Calculations on the first transition state in the aqueous oxidation of the Si-H bond of Si(OH)-H on an edge of a ten-atom cage cut from silicon and capped with H, as on a (100) face (a cluster model of silicon) by ClO⁻ (3 further explicit waters, etchant at 1 mol/L, multistep oxidation; at this point: Si-O forms) with B3LYP-D4/C-PCM yield a Si-H distance (bond to the leaving group) of 1.484 Å, a magnitude of the imaginary frequency of 74 cm-1, a Si-O distance (forming bond) of 2.068 Å and an angle between the forming bond and the bond to the leaving group of 82 degrees.

With DD-r²SCAN, we obtain for the Be–As complex (Be_Ga–As_Ga) in zinc-blende gallium arsenide (in its lowest form at each charge) a relaxation volume (charge 0) of -5.2 Å³, a slope of the formation energy with tensile biaxial strain in the (001) plane (charge 0) of 28 meV/%, a slope of the formation energy with tensile strain under uniaxial stress along [110] (charge 0, minimum over orientations) of 8 meV/% and a slope of the formation energy with tensile strain under uniaxial stress along [110] (charge 0, maximum over orientations) of 19 meV/%.

With r²SCAN on r²SCAN+rVV10 geometries, we obtain for an F atom (bonded to Cl, and to Hf of the surface; F-Cl 1.93 Å, F-surface Hf 2.20 Å) of intact adsorbed ClF3 on clean m-HfO₂(1̄11) (coverage 0.76 per nm²) (remark: at best metastable, as a reacted form is lower) a Bader charge of F (ground state) of -0.56 e.

With r²SCAN on HSE06 geometries, we obtain for the C–C complex (C_O–C_O) in ordered Hf₀.₅Zr₀.₅O₂ in Pc, #7 (polar orthorhombic phase, Hf and Zr in alternate (001) planes, charge -1, spin 1/2, on the O site with 2 Hf and 2 Zr at a mean 2.19 Å and the O site with 2 Hf and 2 Zr at a mean 2.19 Å, about C1 symmetry, nucleus: O with 2 Hf at 2.06 to 2.13 Å and 1 Zr at 2.16 Å, 4.56 Å from the atom with the most spin) (remark: this charge is never the stable one; in a test radical the isotropic part was over 25% off the all-electron value) an isotropic ¹⁷O hyperfine coupling a of -6.96 MHz and an axial ¹⁷O hyperfine coupling b (A∥ = a + 2b) of -1.30 MHz.

With HISS, we obtain for the Zr–Al complex (Zr_Si–Al_Si) in quartz (silica) in P3₂21, #154 (net spin 2 μB at charge +1 and 1 μB at charge 0, in a metastable form at charge 0) (remark: it has rearranged away from the named sites; the same atoms are lower as another defect; such values missed their lab check) a relaxation energy (charge 0, from the geometry of charge +1) of 2.64 eV.

With harmonic transition-state theory on r²SCAN+rVV10//rev-vdW-DF2, we obtain for the reaction Rh(EtCp)* + O* → Rh* + cyclo[C(CH2CH3)(O)CHCHCHCH]* on Rh(211) (remark: the same calculation in rev-vdW-DF2 missed its lab check on barriers; an adsorbate's ring lies on the surface, and has nearly left its metal; the saddle is only one stage's, and another may be higher; DFT didn't follow the whole path; the slab's lower magnetic state isn't used) a log10 of the forward rate constant in s⁻¹ (200 °C, per site at unit coverages) of -10.6, a log10 of the forward rate constant in s⁻¹ (300 °C, per site at unit coverages) of -6.6 and a log10 of the forward rate constant in s⁻¹ (400 °C, per site at unit coverages) of -3.8.

With r²SCAN+rVV10, we obtain for NO adsorbed on bare θ-TaN(0001), ending in Ta (coverage 1.12 per nm², intact) (remark: the surface is metastable, as it has a lower form; at best metastable, as a reacted form is lower in r2SCAN+rVV10) a shortest bond from adsorbate O to surface Ta of 2.21 Å, a shortest bond from adsorbate N to surface Ta of 1.99 Å and a largest change in N-O bond length on adsorption of 0.256 Å.

With r²SCAN+rVV10//rev-vdW-DF2, we obtain for H transfer to the surface (Ni(CH₂CHCH₂)₂* → Ni(CH₂CHCH₂)(CH₂CHCH)* + H*) on the Si-terminated NiSi₂(111) slab with a preadsorbed Ni layer of 15.6 atoms nm⁻² (1.15 nm² cell) (remark: the same calculation in rev-vdW-DF2 missed its lab check on clean surfaces' barriers; an adsorbed state may be short-lived; the barrier may be too low, as DFT didn't follow the whole path) an activation barrier from the adsorbed reactant of 0.48 eV.

Calculations on the Hf–Ge complex (Hf_Al–Ge_Al) in wurtzite aluminum nitride (charge -1, spin 1/2, about Cs symmetry, nucleus: Al with 4 N at 1.87 to 1.90 Å, 3.01 Å from the atom with the most spin, mean of 2 alike) with HSE06 yield a quadrupole coupling eQVzz/h of ²⁷Al of -3.04 MHz, a field-gradient asymmetry η of 0.83, a net spin on the atom (in its Voronoi cell) of 0.033 electrons, a net p spin on the atom (in its PAW sphere) of 0.001 electrons and a net d spin on the atom (in its PAW sphere) of 0.006 electrons.

Calculations on the reaction AlClF2* → AlClF* + F* on Al/Ru-terminated RuAl(110) with rev-vdW-DF2 (remark: this method missed its lab check; the top lies below the separated reactants or products) yield an activation barrier from the adsorbed reactant of 0.51 eV and an energy of the transition state relative to the gas-phase reactant of -1.51 eV.

Calculations on an Al atom (bonded to 3 O at 1.79 to 2.00 Å and 1 N at 1.89 Å; 2.2 Å from the defect's centre; 1.1 Å into the amorphous Al2O3 from the interface at the N face (000-1) of Al0.25Ga0.75N) at an O vacancy (charge +2; 1.7 Å into the amorphous Al2O3 from the interface at the N face (000-1) of Al0.25Ga0.75N) in a stack of Al₂O₃ on (0001) Al₀.₂₅Ga₀.₇₅N with r²SCAN ΔSCF on HSE06 geometries (remark: atoms' shifts narrowly missed their lab check; one small model of the interface; the glass has partly ordered; includes a wider rearrangement of the stack; the frozen core made Al's shifts 12% off in test molecules) yield a core-level Al 2p binding-energy shift (relative to the same atom without the defect) of 1.55 eV.

Calculations on a shorted FeCAP made of (001)-oriented Pca21 HfO₂ and W(110) electrodes (8 cation planes thick, bcc W strained to fit the film, abrupt single-domain model, polarization counted from cubic fluorite, with 1/2 O added for each outermost cation at its top interface, polarized toward the top interface) with PBEsol on r²SCAN+rVV10 geometries (remark: the same calculation in HSE06 missed its lab check) yield an electron barrier (interface that the polarization points away from) of 1.57 eV, an electron barrier (interface that the polarization points toward) of 1.86 eV, a hole barrier (interface that the polarization points away from) of 2.82 eV and a hole barrier (interface that the polarization points toward) of 2.53 eV.